Simulation summary

r2SCAN gives BaV4Ag3O12 (space group Im-3, cubic) a largest on-site spin moment of 0.600 Bohr magnetons.
PBEsol predicts that RbLaTiO4 (space group I4mm, tetragonal) (-1.6% biaxial strain parallel to (100)) has a lattice parameter c of 16.49 Å, a crystallographic density Dx of 5.040 g/cc, an average nearest-neighbor distance of 2.167 Å, a minimum first-shell coordination distance d_min of Ti of 1.731 Å, a largest Ti–ligand distance in the first coordination shell of 1.939 Å and an out-of-plane strain normal to (100) of 0.822 %.